Computed values

PET-MAD-S 1.6+D3(BJ) (machine-learned potential) predicts that C22H4F8O2 [P-1, #2] (at a pressure of 6 GPa) has a lowest optical-branch frequency at the BZ center (negative for an imaginary mode) of 64.70 cm-1.
PBEsol predicts that YTiNbIr2 [I-4m2] has a lowest optical-branch frequency at the BZ center (negative for an imaginary mode) of 103.8 cm-1.